First-principles data

formula; case; theory; remark; result
an interstitial O2 molecule in amorphous InGaZnO4 (cooled at 3 K/ps); at a site beside a void where it rests at charge 0 as a triplet O2 molecule, with O bonded to Zn at 2.43 Å, and O bonded to no metal; DD-PBE0; "a learned potential made the glass; not checked against measurements, and a related check on crystals missed; one site in one model; includes a lasting rearrangement of the glass"; effective correlation energy U_eff 0.18 eV
SiO2/4H-SiC(11-20) interface with one nearby C atom replaced by Si; 0.3 Å into the 4H-SiC from interface 2, at a site bonded to 1 O + 3 Si; HISS; "one site in one model; includes a wider rearrangement of the stack; its depth differs with its charge; the same calculation in HSE06 missed its lab check"; "spacing of the (q/q−1) and (q+1/q) charge transition levels, U_eff = ε(q/q−1) − ε(q+1/q), at q = +1 0.00 eV; spacing of the (q/q−1) and (q+1/q) charge transition levels, U_eff = ε(q/q−1) − ε(q+1/q), at q = 0 2.90 eV; spacing of the (q/q−1) and (q+1/q) charge transition levels, U_eff = ε(q/q−1) − ε(q+1/q), at q = -1 -1.43 eV"